First-principles data

1. amorphous SiO2 surface bearing 4.1 OH groups per nm², tricarbonyl(2,3-dimethylbutadiene)ruthenium adsorbed on a full inhibitor layer of bis(dimethylamino)dimethylsilane (bound by SiMe2(NMe2)2 + H* → SiC4H12N* + C2H7N; 2.1 per nm²), 1.45 nm² cell: transition-state theory on rev-vdW-DF2//r²SCAN+rVV10 (remark: not checked against measurements; one patch of a glass that a learned potential made; the slab has a lower form; with estimated vibrations) Arrhenius activation energy of molecular desorption (250 °C) 0.57 eV, log10 of the rate constant of molecular desorption in s⁻¹ (150 °C) 11.7, log10 of the rate constant of molecular desorption in s⁻¹ (250 °C) 13.0